Formula & Symmetry & Functional & Result \\
\hline
C10H10O4 & P21/c & r2SCAN+rVV10 & electron mass (along b) 1.9 m_e; electron mass (at 4° from c) 2.4 m_e; electron mass (at 4° from the normal to the bc plane) 16 m_e \\
Tl2NpPuS4 & P2/m & r2SCAN+rVV10 & electron mass (along b) 4.5 m_e; electron mass (along a) 20 m_e \\
rhombohedral NbSb$_{3}$P$_{6}$O$_{24}$ & R3 & r²SCAN & electron mass (in the ab plane) 0.74 m_e; electron mass (along c) 0.86 m_e \\
orthorhombic Ho$_{2}$S$_{3}$ & Pnma & r²SCAN & electron mass (along b) 0.36 m_e; electron mass (along c) 0.48 m_e; electron mass (along a) 0.57 m_e \\
monoclinic VCrS$_{3}$ & P2$_{1}$/m & r²SCAN & electron mass (at 4° from c) 0.88 m_e; electron mass (along b) 1.1 m_e; electron mass (at 4° from the normal to the bc plane) 3.5 m_e \\
monoclinic Sn$_{7}$Ba$_{6}$S$_{20}$ & C2/c & r2SCAN+rVV10 & electron mass (along c) 0.52 m_e; electron mass (along b) 1.3 m_e; electron mass (normal to the bc plane) 7.4 m_e \\
monoclinic HfCaK$_{2}$Se$_{4}$ & P2/m & r2SCAN+rVV10 & electron mass (along b) 0.23 m_e; electron mass (along [101]) 1.3 m_e; electron mass (at 5° from [10−1]) 11 m_e \\
triclinic Ba$_{2}$Se$_{3}$O$_{8}$ & P$\bar{1}$ & r²SCAN & electron mass (at 4° from [101]) 1.5 m_e; electron mass (at 9° from [110]) 12 m_e; electron mass (at 16° from [1−1−1]) 18 m_e \\